Computed values

G0W0@ωB97X-D3(BJ)//ωB97X-D3(BJ) run on gaseous AlCl2(NEtMe), name: dichloro(ethylmethylamido)aluminium (remark: not checked against measurements) finished: ionisation energy of occupied level 14, counted from the highest, degenerate levels grouped = 19.8 eV, ionisation energy of occupied level 15, counted from the highest, degenerate levels grouped = 22.0 eV, ionisation energy of occupied level 16, counted from the highest, degenerate levels grouped = 24.1 eV, ionisation energy of occupied level 17, counted from the highest, degenerate levels grouped = 25.0 eV, ionisation energy of occupied level 18, counted from the highest, degenerate levels grouped = 27.8 eV